Computed values

crystal	symmetry	system	functional	remark	result
bare anatase TiO2 (101) slab	-	reaction MoO2Cl2 → MoO2Cl* + Cl* (dissociative adsorption), 1.16 nm² simulation cell	rev-vdW-DF2//r2SCAN+rVV10	r2SCAN+rVV10 missed its lab check on barriers; a lower path may exist	activation barrier (from the adsorbed state) 0.14 eV; transition-state energy (relative to the separated reactants) -0.92 eV; reverse barrier 0.48 eV; overall barrier (largest rise from any state to a later one) 0.14 eV
pair of neutral Nb and Pd atoms in vacuum	-	zero of energy at infinitely separated atoms, lowest electronic state obtained	scalar-relativistic r2SCAN	not checked against measurements	interaction energy (0.7 Å apart) 921.5 eV; interaction energy (0.8 Å apart) 541.1 eV; interaction energy (0.9 Å apart) 318.3 eV; interaction energy (1 Å apart) 191.1 eV; interaction energy (1.1 Å apart) 116.8 eV; interaction energy (1.2 Å apart) 71.59 eV
diamond cubic Si	Fd-3m	interstitial N next to interstitial O, charge 0, spin 1/2, about Cs symmetry, nucleus: Si with 4 Si at 2.36 to 2.43 Å, 5.63 Å from the atom with the most spin	PBEsol on HSE06 geometries	this charge is never the stable one; the isotropic part lacks core polarization	isotropic ²⁹Si hyperfine coupling a -78.4 MHz; axial ²⁹Si hyperfine coupling b (A∥ = a + 2b) -4.97 MHz
the gas-phase dissociation MoHCl⁻ → MoCl⁻ + H	-	-	ωB97M-V//ωB97X-D3(BJ)	not checked against measurements; a ground state's spin is unsure	dissociation energy at 0 K 3.10 eV
bare Cu(100)	-	ordered monolayer of the phosphonic acid C12H11O3P (R-PO(OH)2 → RPO3H* + ½ H2, R = biphenyl-4-yl), 3.94 molecules per nm², 2 per cell	rev-vdW-DF2	-	mean number of bonds to the surface 3 per molecule; mean bond length from the molecule's O to the surface's Cu 2.13 Å
H_i in a-In-Ga-Zn-O (In:Ga:Zn = 2:1:3)	-	in charge state -1, bonded as H–O(Zn)2(In) with O–Zn 2.05, 2.09 Å and O–In 2.27 Å, next O 1.61 Å from H	r2SCAN	a learned potential made the glass; this method's wavenumbers just missed their lab check	harmonic O-H stretch wavenumber 2729 cm-1; O-H bond length 1.014 Å; Bader charge of H 0.60 e
gas-phase reaction SiH2(NHtBu)2 → Si(NHtBu)2 + H2	-	-	r2SCAN-D4//PBE0-D3(BJ)	-	reaction enthalpy at 298 K 132.8 kJ/mol
reaction Ta(N(CH3)2)3N* → Ta(N(CH3)2)2N* + N(CH3)2* on N-terminated ε-TaN(10-11)	-	-	RPBE//rev-vdW-DF2	this method puts whole depositions too far uphill	reaction energy (each species adsorbed separately) -1.08 eV